First-principles data

## ZnMn2O3 [Imm2, no. 44]
r²SCAN+U results
volume: 12.8 Å³/atom

## Ge17Si3Se36S4 [P222]
HSEsol results
calculated least direct gap: 2.10 eV
density: 2.76 g/cm³
energy above competing phases: 62 meV/atom